First-principles data

* host-network oxygen near the interface of a-InGaZnO4 covered by a-SiO2, 4.2 Å into the amorphous InGaZnO4 from interface 1, total charge +1, reaction: O-H → H on another O, sought towards the channel's middle: r²SCAN + harmonic transition-state theory (remark: one path at one site in one model; the reactants have a lower arrangement; only H's modes are counted, with one too many at the saddle; no tunnelling; not checked against measurements) kinetic isotope effect on the forward rate, hydrogen over deuterium (at 125 °C) 2.5, kinetic isotope effect on the forward rate, hydrogen over deuterium (at 400 °C) 1.6
* an O vacancy near the interface of SiO2 on Si(001) (model 2), 1.4 Å into the amorphous SiO2 from interface 1, total charge +1, reaction: Si-H-Si → Si-Si + H on a nearby anion: r²SCAN + harmonic transition-state theory (remark: one path at one site in one model; only H's modes are counted; no tunnelling; not checked against measurements) kinetic isotope effect on the forward rate, hydrogen over deuterium (at 125 °C) 1.9, kinetic isotope effect on the forward rate, hydrogen over deuterium (at 400 °C) 1.6, kinetic isotope effect on the reverse rate, hydrogen over deuterium (at 125 °C) 4.8, kinetic isotope effect on the reverse rate, hydrogen over deuterium (at 400 °C) 2.7